First-principles data

With DFT-HSE06, we obtain for a Mg–Ta defect pair (Mg_Hf–Ta_Hf) in monoclinic hafnium dioxide (charge -2, spin 1/2, about C1 symmetry, nucleus: Ta with 7 O at 1.98 to 2.25 Å, part of the defect and with the most spin) (remark: transition-metal guests' couplings missed their lab check; much of the isotropic part may be the PAW potential's error; the PAW potential made test molecules' isotropic parts too large; the orbital term is left out, and may be large; the isotropic part lacks core polarization; in a test radical the isotropic part was over 25% off the all-electron value) a principal ¹⁸¹Ta HFCC (lowest in magnitude) of -325 MHz, a ¹⁸¹Ta hyperfine matrix eigenvalue with the middle absolute value of -430 MHz and a ¹⁸¹Ta hyperfine tensor principal value of largest magnitude of -586 MHz.